| crystal | symmetry | method | mixing energy relative to HfS2 and ZrS2 in the P-3m1 structure [meV/atom] |
|---|---|---|---|
| Hf2ZrS6 | P-31m | PET-OMAD-S+D3(BJ) (machine-learned potential) | 0.428 |